At the HISS level, an O vacancy with 2 Y in place of 2 Hf beside it near the interface of monoclinic HfO2(001) on amorphous SiO2 (0.2 Å into the monoclinic HfO2 from interface 1) (remark: one site in one model; the defect moves or rebonds away from this site; involves a charge at which the stack's own anions bond to each other; the same calculation in HSE06 missed its lab check) shows a transition level above valence band of monoclinic HfO2 (+2/0) of 1.13 eV.